The (11-20) facet of trigonal GaAl2P2As in P3m1 (slab thickness = 7.8 Å) was studied in HSE06@PBE, where its calculated smallest direct gap equals 2.170 eV. Within DFT (PBE), the (10-10) facet of trigonal In3AlGa2N6 in P31m (slab thickness = 15.2 Å) is found to have an electron affinity χ of 4.58 eV. Within SevenNet-l3i5+D3(BJ) (machine-learned potential), the (0001) facet of phenacite-type germanium(IV) nitride (slab thickness = 6.2 Å) is found to have a surface energy per unit area of 2.22 J/m². Within PBE+D3(BJ), the (111) facet of cubic LaIn3 in Pm-3m (slab thickness = 11.1 Å) is found to have a D(E) averaged from about 0.2 eV below to about 0.2 eV above EF of 0.628 states/eV per atom.